First-principles data

When the initial uptake of (cyclopentadienyl)trimethoxohafnium with no inhibitor on uncovered Cu(111) compared with a SiOCH surrogate, methylated amorphous SiO2 carrying 2.8 Si-bound CH3 and 1.4 OH per nm² (precursor pressure at the surface 10 Pa) is calculated with transition-state theory on rev-vdW-DF2//r2SCAN+rVV10 (no better than guessing on published processes) (remark: this method missed its lab check on sticking probabilities; first steps on ideal surfaces, not a film's selectivity; one patch of a glass that a learned potential made; the limits are for a further step that takes 1 s or no time; the slab may have a lower form; this approach missed its lab check on selectivity), the lower limit of log10 of the uptake-rate ratio Cu(111)/SiOCH at 350 °C is -5.3.
When tetraisopropoxohafnium adsorbed on a full inhibitor layer of (dimethylamino)trimethylsilane (bound by SiMe3(NMe2) + H* → SiC3H9* + C2H7N; 2.5 per nm²) on OH-terminated amorphous HfO2 (6.7 OH nm⁻²) (1.19 nm² supercell) is calculated with transition-state theory on rev-vdW-DF2//r2SCAN+rVV10 (remark: not checked against measurements; crowded by its periodic images; one patch of a glass that a learned potential made; with estimated vibrations), the activation energy for molecular desorption from the Arrhenius equation at 250 °C is 0.76 eV, the common logarithm of k_des in s⁻¹ for the molecularly adsorbed species leaving intact at 150 °C is 10.8 and the common logarithm of k_des in s⁻¹ for the molecularly adsorbed species leaving intact at 250 °C is 12.5.
When the reaction Ru(tmm)(CO)3 → Ru(tmm)(CO)2* + CO* (Ru(tmm)(CO)3 = tricarbonyl(trimethylenemethane)ruthenium) at a full inhibitor layer of (dimethylamino)dimethyl(octyl)silane (bound by SiMe2(nOct)(NMe2) → SiC12H28N* + ½ H2; 1.9 per nm²), less one molecule per cell, on bare Ru(0001) (1.57 nm² cell, gas at 10 Pa) is calculated with transition-state theory on rev-vdW-DF2//r2SCAN+rVV10 (remark: not checked against measurements; from a constrained structure, not a true saddle; the rate leaves out the wait in a deeper state, so may be far too fast; the reference layer relaxed to a lower form; the top may be a constrained point on the way into the layer; with estimated vibrations), the log10 of the forward rate constant from the adsorbed state (s⁻¹) at 250 °C is 11.7, the log10 of the back-reaction rate constant in s⁻¹ at 250 °C is -13.9 and the log10 of the reactive sticking coefficient at 250 °C is -3.5.
When the reaction MoO2Cl2 → MoO2Cl2* (between the inhibitors) at a full inhibitor layer of hexanethiol (bound by HexSH → C6H13S* + ½ H2; 5.9 per nm²), less one molecule per cell, on clean (110) facet of Mo (A = 1.54 nm², P = 10 Pa) is calculated with transition-state theory on rev-vdW-DF2//r2SCAN+rVV10 (remark: not checked against measurements; from a constrained structure, not a true saddle; the adsorbed precursor is ionized, so this holds only at about one per cell; the inhibitors move aside, over an unknown barrier; the reference layer relaxed to a lower form; the top may be a constrained point on the way into the layer; with estimated vibrations), the log10 of the forward rate constant from the adsorbed state (s⁻¹) at 400 °C is 6.4.